DFT results

Ba2Pd2SeS3 in C2 by HSE06 → energy relative to the Pm order -1.852 meV/atom